Computed values

HZn2BO4 (space group P21), neutral B vacancy, 32-atom cell, from the pure elements by HSE06 (remark: doubtful: it includes the strain energy of another functional's geometry) => formation enthalpy 10.38 eV
trigonal ordered Hg₀.₂₅Zn₀.₇₅Se (space group P3m1, no. 156), (112̄0) surface plane, 10.1 Å thick layer by optB88-vdW => electron affinity (EA) 4.33 eV